Simulation summary

compound  symmetry  case  functional  remark  result
tetragonal NiCuO2  No. 141  -  r2SCAN+U  -  max. AM spin splitting 0.29 eV; average AM spin splitting 0.060 eV; energy gain of the most stable altermagnetic configuration over the lowest non-altermagnetic one 0.7 meV per magnetic atom
cubic WMn2Si  No. 225  -  DFT-r2SCAN  -  bulk modulus B 300 GPa
PtSiO4  R-3m  -  DFT-r2SCAN  -  formation enthalpy -1.43 eV/atom
LiNiPd2  P4/mmm  -  DFT-r2SCAN  -  volume per atom 13.1 Å³ per atom
Cu2Hg2O5  I41/a  -  r2SCAN+rVV10  -  formation enthalpy -0.44 eV/atom
tetragonal Cu3Pd3Ni2  No. 99  -  DFT-r2SCAN  -  volume per atom 12.6 Å³ per atom
triclinic Ti4O7  No. 1  -  r2SCAN+U  -  E(trial's own order) − E(lowest order found, collinear or not) 0.0 meV per magnetic atom; energy gain of noncollinear order at fixed geometry 0.0 meV per magnetic atom; E(lowest collinear) − E(noncollinear) 0.0 meV per magnetic atom; energy gain of noncoplanar order over the lowest coplanar or collinear state 0.0 meV per magnetic atom; stabilization energy of the lowest collinear or noncollinear state relative to the ferromagnet 2 meV per magnetic atom; net magnetization μ₀M with unconstrained spin directions 0.00 T
trigonal CrGa2Te4  No. 164  -  r2SCAN+rVV10  -  volume per atom 29.5 Å³ per atom
tetragonal CrTa4Si3  No. 140  -  DFT-r2SCAN  -  largest atomic magnetic moment 1.95 μB; saturation magnetisation μ_0M_s 0.00 T; magnitude of the spin polarisation P at the Fermi energy 0.00 %; energetic preference for ferromagnetism over the lowest-lying alternative ordering -31 meV per magnetic atom
NiCoIr2O6  Pmn21  -  r2SCAN+U  -  volume per atom 10.7 Å³ per atom
monoclinic ZrAu2OSe4  No. 6  -  r2SCAN+rVV10  -  volume per atom 24.8 Å³ per atom
cubic CuNaTe  No. 216  temperature: 300  Boltzmann equation in r2SCAN+rVV10  -  BTE-calculated mean phonon thermal conductivity κph at room temperature using the r²SCAN functional 0.86 W/m-K; minimum over directions of the lattice thermal conductivity κl at room temperature from r2SCAN Boltzmann transport 0.86 W/m-K; lattice thermal conductivity anisotropy ratio κ_max/κ_min at room temperature (BTE, r2SCAN) 1.00; average frequency-normalised phonon linewidth at room temperature (Boltzmann transport, r2SCAN) 6.40 %; Wigner coherence term as a fraction of the total lattice thermal conductivity at room temperature (r2SCAN, Boltzmann transport) 10.00 %
triclinic Zn7K2Po4  No. 2  no spin  DFT-r2SCAN  -  formation enthalpy -0.31 eV/atom
Pd2SeS  P42/m  -  r2SCAN+rVV10  -  total magnetic moment per atom 0.00 Bohr magnetons per atom
rhombohedral RuCo3Y4O14  No. 166  -  r2SCAN+U  -  formation enthalpy -2.40 eV/atom
triclinic BiGa5P4  No. 1  -  r2SCAN+rVV10  -  volume per atom 21.5 Å³ per atom
Fe3Al2B2  Cmmm  -  r2SCAN+DMFT at 600 K with a fixed double counting  -  spectral weight on magnetic ions normalised to the total at the poorer edge of the DMFT energy gap, assigned 0 if there is no gap or a broad band sets it 0.00 %; site-averaged persistent magnetic moment μ_Fe in DMFT 0.54 μB
Ti5W  Cmmm  -  DFT-r2SCAN  -  formation enthalpy 0.07 eV/atom
Cs4Sb2IBrCl10  P4/mmm  gap: HSE06, wavelength: 1064, thickness: 500  r2SCAN with independent particles and HSE06's gap, where absorption reaches 1 per μm  by direct transitions alone, 0.20 eV above the indirect gap  photon energy at α = 1 × 10⁴ cm⁻¹ 1.01 eV
Ba4TiAs4  P-43n  -  HSEsol  -  formation enthalpy -1.28 eV/atom
monoclinic PdFeSbO5  No. 10  -  r2SCAN+U+rVV10  -  formation enthalpy -1.40 eV/atom
trigonal CuNiLi4N2  No. 164  -  a learned potential, on a structure that the potential relaxed and DFT didn't  -  MLIP-relaxed volume (no DFT relaxation) 10.66 Å³ per atom; energy of formation ΔEf from a machine-learned interatomic potential at the geometry optimized with that potential rather than DFT -0.315 eV/atom; energy relative to competing phases from a machine-learning potential, on a geometry optimized with the potential but not with DFT 42 meV atom⁻¹
hexagonal In2CoZr6  No. 189  -  DFT-r2SCAN  -  elastic shear modulus 52 GPa; Young's modulus (Y) 135 GPa
TiO2  P-3m1  -  r2SCAN+U  -  total magnetic moment per atom 0.00 Bohr magnetons per atom
BaLa5Ga3  Pnma  -  DFT-r2SCAN  -  volume per atom 32.6 Å³ per atom
tetragonal W4TiSiB2  No. 140  -  DFT-r2SCAN  -  total magnetic moment per atom 0.00 Bohr magnetons per atom
monoclinic Mo3MgO6  No. 8  -  DFT-r2SCAN  -  total magnetic moment per atom 0.00 Bohr magnetons per atom
rhombohedral SnGa2Te  No. 160  (0001) face  r2SCAN+rVV10  -  surface energy per unit area 0.43 J/m^2
trigonal BeZn2Se3  No. 144  -  DFT-HSE06  -  computed min. direct gap 3.20 eV; computed band gap with SOC 3.07 eV
cristobalite-type PON  No. 24  -  r2SCAN+rVV10  -  elastic shear modulus 60 GPa; Young's modulus (Y) 135 GPa
monoclinic ZnCoB  No. 11  -  DFT-r2SCAN  -  total magnetic moment per atom 0.00 Bohr magnetons per atom
cubic SnCuMg2  No. 216  (311) face  r2SCAN+rVV10  perhaps lowered by a distortion  surface energy per unit area 0.14 J/m^2